First-principles data

According to PBEsol+D3, Rb4AuI2Cl (P2/m, #10) (remark: doubtful) has a hole eff. mass (directional harmonic avg.) of 1.838 mₑ. At the PBEsol+D3(BJ) level, Na6OS2 (P-3m1, #164) (remark: doubtful: it includes the strain energy of another functional's geometry) shows an E_f of -1.19 eV atom⁻¹.